Calculated properties

Formula, Space group, System, Theory, Remark, ⁹¹Zr anisotropic hyperfine coupling constant b (A∥ = a + 2b) [MHz]
HfZrO4, Pc, "La on Hf's site next to Ta on Hf's site, polar orthorhombic phase, Hf and Zr in alternate (001) planes, charge +1, spin 1/2, about C1 symmetry, nucleus: Zr with 7 O at 2.03 to 2.29 Å, 4.03 Å from the atom with the most spin", r2SCAN on HSE06 geometries, "a lower, rearranged state exists; the isotropic part lacks core polarization; in a test radical the isotropic part was over 25% off the all-electron value", -5.59
monoclinic ZrO2, -, "F_{O}-Nb_{Zr} pair, charge +1, spin 1/2, on the O site with 3 Zr at a mean 2.09 Å, about C1 symmetry, nucleus: Zr with 7 O at 2.05 to 2.26 Å, 3.4 Å from the atom with the most spin", r2SCAN on HSE06 geometries, hardly checked against measurements for such a metal; the isotropic part lacks core polarization; in a test radical the isotropic part was over 25% off the all-electron value, -0.54